compound, space group, functional, remark, result
Ni₂Te₃O₈, C2/c, r2SCAN+U, -, enthalpy of formation -1.2 eV per atom
Mn8CoNiPt6, Fmm2, r²SCAN, -, site magnetic moment (max.) 3.96 Bohr magnetons; magnetization 0.03 T; magnitude of the spin polarisation P at the Fermi energy 76 %; energy gain of the FM state over the most stable alternative spin configuration -45 meV per magnetic atom
Al₃RhO₆, R3, r²SCAN, -, bulk elastic modulus 251 GPa
GaGeVO₅, Pnma, r²SCAN, -, total magnetic moment per atom 0.0 μB/atom
Hf3SiS8, C2/m, r2SCAN+rVV10, -, total magnetic moment per atom 0.0 μB/atom
ZnIr2S4, Fd-3m, HSE06, -, theoretical E_g 2.1 eV
Ca₃O(CO₄), Pnma, HSE06, -, theoretical E_g 6.7 eV
Zr₄Co₇Ga, Amm2, r²SCAN, the magnetic order is undecided, total magnetic moment per atom 0.0 μB/atom
MnSn₂S₂Cl₂, C2/m, r2SCAN+rVV10, -, bulk elastic modulus 26 GPa
FeCoPt₂, P4/mmm, r²SCAN, -, mass density 15.35 g/cc; E_hull (compound itself excluded from the hull) -31 meV atom⁻¹; cohesive energy per atom 5.46 eV per atom; density of states at the Fermi level 0.42 per eV per atom
Rb₂Ga₇Te, Cmce, r2SCAN+rVV10, -, mass density 4.66 g/cc; E_hull (compound itself excluded from the hull) 22 meV atom⁻¹; cohesive energy per atom 2.88 eV per atom; density of states at the Fermi level 0.19 per eV per atom
AlB₁₂C₆N₁₀, Pmm2, r²SCAN, -, mass density 2.30 g/cc; E_hull (compound itself excluded from the hull) 107 meV atom⁻¹; cohesive energy per atom 6.79 eV per atom; density of states at the Fermi level 0.02 per eV per atom
SnSiF₆, C2/c, r2SCAN+rVV10, -, total magnetic moment per atom 0.0 μB/atom
HfZrO4, Pban, HSE06, -, enthalpy of formation -3.6 eV per atom
Ba2SrTa2O5N2, I4/mmm, r²SCAN, -, enthalpy of formation -2.6 eV per atom
Ag₁₂Ir₁₁SbS₂₄, P3̄m1, r2SCANh, -, total magnetic moment per atom 0.0 μB/atom